VPd3 (Pm-3m), +3% uniaxial strain along [001] / r²SCAN+SOC (remark: doubtful: the cells may be in different spin or electronic states, so their differences needn't come from the stated change) / magnetic moment: 0.4 μB/atom
YInF6 (R-3) / PET-MAD-S 1.6 (machine-learned potential) / elastic tensor component C$_{44}$: 26.59 GPa / Voigt-Reuss-Hill Poisson ratio ν$_{VRH}$: 0.024 / v$_{L}$ (polycrystal): 2.966 km s⁻¹ / shear sound speed (polycrystalline): 2.071 km s⁻¹ / θ$_{D}$ from the mean sound velocity: 257.7 K
Bi$_{2}$AsSeCl (I-4m2, no. 119), P = 2 GPa / TPSS / mean atomic volume: 27 Å³/atom
MoS$_{3}$ (Cmcm, no. 63) / HSE06 (remark: doubtful: it includes the strain energy of another functional's geometry) / enthalpy of formation: 0.0 eV atom⁻¹ [experiment: MoS3 (phase not stated): formation enthalpy -61.2 kcal/mol (298 K)]